compound	space group	method	result
Co1 Rh2 W1	Amm2, No. 38	DFT (r2SCAN)	Vzz(Co) 2.36 ×10²¹ V/m²; electric field gradient asymmetry η at the cobalt nucleus 0.90; magnitude of CQ(Co) 24.0 MHz; highest zero-field quadrupole resonance frequency of the Co nuclei 4.69 MHz
La3 Si1 Te2	Immm, No. 71	r2SCAN+rVV10	plasma frequency ωp 3.23 eV; r.m.s. Fermi speed 5.94 ×10⁵ m/s; figure of merit ρ0λ 28.5 ×10⁻¹⁶ Ω m²; lowest plasma frequency ωp 3.01 eV; ωp,max 3.48 eV; ρ × λ (best axis) 25.3 ×10⁻¹⁶ Ω m²